With LAK on r2SCAN geometries, we obtain for an O atom (bonded to 1 In, 1 Ga and 1 Zn at 1.82 to 2.07 Å) (the higher in coupling of 2 such) in a-InGaZnO4 (low density, 4.75 g/cc) (defect-free, melt-quenched sample 6) (remark: such values missed their lab check; a learned potential made the glass) a ¹⁷O NMR quadrupolar coupling parameter C_Q of 5.15 MHz.
With B2GP-PLYP-D3(BJ)//ωB97X-D3(BJ), we obtain for the gas-phase dissociative ionization e⁻ + AuCl3 → AuCl2⁺ + Cl + 2 e⁻ (remark: not checked against measurements; a ground state's spin is unsure) a thermochemical threshold at 0 K of 12.20 eV.
Calculations on the S-S pair (S on Cu's site) in copper (Fm-3m) (supercell size: 108 sites) with r2SCAN (remark: the two sharing one site, which wasn't tried, may be lower) yield a S–S interatomic distance (most energetically favourable geometry identified) of 3.12 angstrom.
With HSE06, we obtain for the N–vacancy pair in elemental silicon-I (charge 0, spin 1/2, about Cs symmetry, nucleus: Si with 3 Si at 2.36 to 2.48 Å, 3.65 Å from the atom with the most spin, mean of 2 alike) (remark: the isotropic part lacks core polarization) a ²⁹Si a_iso of -39.8 MHz and a silicon-29 dipolar hyperfine coupling constant (A∥ − A_iso)/2 of -2.46 MHz.
Calculations on randomly placed interstitial N atoms in elemental rhodium (Fm-3m) (N_defects/N_sites = 12.0/100) with r2SCAN on PBEsol geometries yield a density of states at the Fermi level of 1.4 states/(eV atom).
Calculations on interstitial O in a heterostructure of amorphous Al2O3 between TaN(001) electrodes (interface 2, 1.8 Å from the electrode's surface plane, 8.0×10¹³ /cm²) with LAK (remark: one site in one model; another form of the defect shifts it differently; only its sign was checked against measurements) yield an electron Schottky barrier shift (positive if the effective work function rises) of 0.05 eV.
Calculations on interstitial H in beta-trisilicon tetranitride (charge 0, spin 1/2, about C3h symmetry, nucleus: Si with 4 N at 1.73 to 1.74 Å, 2.68 Å from the atom with the most spin, mean of 3 alike) with PBEsol on HSE06 geometries (remark: this charge is never the stable one; the isotropic part lacks core polarization) yield a ²⁹Si a_iso of -2.38 MHz and a silicon-29 dipolar hyperfine coupling constant (A∥ − A_iso)/2 of -0.51 MHz.
Calculations on gaseous HfCl3(NHtBu) (name: (tert-butylamido)trichlorohafnium) with binary-encounter-Bethe (BEB) theory on Hartree-Fock orbitals with an ωB97M-V threshold (remark: not checked against measurements; Hartree-Fock's electronic state may differ from DFT's) yield a maximum total electron ionization cross section σ_max of 24.6 Å² and an electron impact energy at maximum σ_ion of 75 eV.
Calculations on an O atom (bonded to 3 In and 1 Ga; 3.99 Å from the defect) at interstitial H (charge +1; as a hydroxyl; nearest metals In at 2.6 Å, In at 2.8 Å, In at 2.9 Å, In at 3.0 Å and Ga at 3.1 Å) in amorphous In-Ga-Zn oxide (In:Ga:Zn = 2:2:1) with LAK on r2SCAN geometries (remark: such values missed their lab check; a learned potential made the glass) yield a ¹⁷O NMR quadrupolar coupling parameter C_Q of -3.47 MHz.
Calculations on N_i migration in hcp elemental ruthenium (P63/mmc) (path: the lowest for long-range travel along one line) with RPBE yield a migration energy of 0.87 eV.
With r2SCAN+rVV10, we obtain for the reaction SiCl2(g) → SiCl2* (addition to dangling bonds; one Si atom bonds to the bare site) at a bare C atom at a step's edge on 4H-SiC(0001) with bilayer-height steps and H termination away from the reaction site (adjacent C-H group, surface supercell of 2.62 nm²) a Si–C distance for the bond formed in the reaction, in the product of 1.90 angstrom.
Calculations on ScRh3 (Pm-3m) (r2SCAN structure) with r2SCAN + Boltzmann transport with a constant relaxation time (remark: this method missed its lab check on Hall coefficients for a constant mean free path; the mean Hall coefficient's sign depends on the scattering that is assumed) yield an ordinary Hall coefficient R_0 in the weak-field limit at 295 K (negative for electron-like carriers) of 1.14 ×10⁻¹⁰ m³/C.